CaAu2SiTe4 (space group I222)
functional: r2SCAN+rVV10 and r2SCAN
wavenumber of the most intense infrared band: 329 cm⁻¹
integrated molar absorption coefficient of the strongest IR band: 370 km/mol
summed IR intensity ΣI_IR: 1238 km/mol
maximum polar LO phonon wavenumber: 357 cm⁻¹

Sr2SnO4 (space group Cmce), 1s core orbital of oxygen
functional: HSE06 hybrid DFT
binding energy relative to the valence band maximum: 526.24 eV